compound; symmetry; system; theory; computed band gap [eV]
Lu2TiO5; C2/m; -; HSE06; 4.52
rubidium nickel tribromide; P63/mmc, no. 194; -; r2SCAN+U+rVV10; 2.70
RbK5Na4Lu14O26; Pm, no. 6; -; r2SCANh; 5.05
Cs2AgAu; R-3m, no. 166; -; r2SCAN+rVV10; 1.19
bismuth orthoarsenate; P21/m, no. 11; -; r²SCAN; 4.14
Be2Al2O5; C2/m, no. 12; -; r2SCAN0; 9.82
NaVTeO6; P1, no. 1; no spin; r²SCAN; 2.21
K2MgZnP2; P-4m2, no. 115; -; HSEsol; 1.74